formula; space group; theory; CIELAB lightness L*; CIELAB red-green coordinate a*; b* (CIELAB color); C* value in CIELAB color space
tetragonal YCoSiN; P4/nmm, no. 129; r²SCAN; 64; -4; -2; 4
orthorhombic SrAg6Al6; Immm, no. 71; r²SCAN; 85; 1; 1; 1
HfCrFe; Imma; r²SCAN; 81; 0.00; 2; 2
tetragonal CaAu2GaSn; P4/nmm, no. 129; r²SCAN; 82; 1; 7; 7
tetragonal CaPd4Ga8; I4/mmm, no. 139; r²SCAN; 83; -1; 1; 2
tetragonal Sc2MgNbC; P4/mmm, no. 123; r²SCAN; 74; -2; 5; 5
orthorhombic Mg6RhAu5; Cmmm, no. 65; r²SCAN; 90; 0.00; 0.00; 0.00
monoclinic Hf2RhAu; C2/m, no. 12; r²SCAN; 77; 2; 8; 9
Cu7S4; Pnma; r²SCAN; 61; 0.00; -6; 6
SnS; P63mc; r2SCAN+rVV10; 67; -2; 0.00; 2
monoclinic Y2SnGe; P21/m, no. 11; r²SCAN; 73; -2; -1; 2
Mn2Ge; I4/mmm; r²SCAN; 78; 0.00; 4; 4